Computed values

## Cs3SnPb2I9 (P-3m1)
BLYP+D3 results
remark: doubtful: the cell and its end members may not have kept one structure
excess enthalpy over a mechanical mixture of Pm-3m CsSnI3 and Pm-3m CsPbI3: 0.242 meV per atom

## Cs4SnPb3I12 (Im-3m)
optB88-vdW results
remark: doubtful: the cell and its end members may not have kept one structure
excess enthalpy over a mechanical mixture of Pm-3m CsSnI3 and Pm-3m CsPbI3: 0.570 meV per atom